Simulation summary

crystal & symmetry & system & method & theoretical smallest direct gap [eV] \\
\hline
ordered CdS0.5Se0.5(1 0 0) surface & P4/nmm, tetragonal & t_film = 4.0 Å & DFT-PBEsol & 0.802 \\